orthorhombic CaB₂O₄ [Cccm] was studied in B3LYP, where its calculated energy band gap equals 7.49 eV.